First-principles data

monoclinic lanthanum terbium gold arsenide La₂TbAu₂As₄ (No. 8) | r²SCAN | calculated density 8.36 g/cm³ | formation energy with respect to competing phases 54 meV per atom | electronic DOS g(E_F) 0.27 per eV per atom
triclinic Ag₂₃PbHgO₄(PO₄)₇ (No. 1) | r²SCANh | calculated density 6.76 g/cm³ | formation energy with respect to competing phases 35 meV per atom
orthorhombic CoHPO₃·H₂O (No. 31) | r²SCAN+U+rVV10 | calculated density 2.69 g/cm³ | formation energy with respect to competing phases 39 meV per atom
KBaSnNbO6 (F-43m) | r²SCAN | calculated density 5.98 g/cm³ | formation energy with respect to competing phases -9 meV per atom | crystal binding energy relative to isolated atoms 5.59 eV atom⁻¹
Ca2C3 (C2/m) | r²SCAN+rVV10 | calculated density 2.67 g/cm³ | formation energy with respect to competing phases -163 meV per atom | crystal binding energy relative to isolated atoms 5.81 eV atom⁻¹
hexagonal vanadium rhenium nitride VRe₅N₃ (No. 186) | r²SCAN | calculated density 16.97 g/cm³ | formation energy with respect to competing phases 7 meV per atom | crystal binding energy relative to isolated atoms 6.68 eV atom⁻¹ | electronic DOS g(E_F) 0.41 per eV per atom
ζ-V₂O₅ | r²SCAN+rVV10 | calculated density 3.54 g/cm³ | formation energy with respect to competing phases 32 meV per atom | crystal binding energy relative to isolated atoms 5.92 eV atom⁻¹; vs experiment: V2O5 (Pmmn): cohesive energy = 5.6292 eV per atom (0 K); V2O5 (rhombic, Pmmn): density = 3.357 g/cm³ (291 K)
hexagonal K₅LiCa₃Ge₆As₁₂ (No. 189) | r²SCAN | calculated density 3.70 g/cm³ | formation energy with respect to competing phases 199 meV per atom | crystal binding energy relative to isolated atoms 3.01 eV atom⁻¹